Computed values

formula & theory & remark & lg(k$_{fwd}$/s⁻¹) at 200 °C & lg(k$_{fwd}$/s⁻¹) at 300 °C & lg(k$_{fwd}$/s⁻¹) at 400 °C & log10 of the reverse reaction rate per site in s⁻¹ at unit coverages and 300 °C \\
\hline
cleavage of oxygen from surface-bound HCO, with CH and O both staying adsorbed, on Al$_3$Ti(110) terminated by aluminum & harmonic transition-state theory on optB88-vdW//rev-vdW-DF2 & the same calculation in rev-vdW-DF2 missed its lab check on barriers & 12.2 & 12.4 & 12.5 & -6.0 \\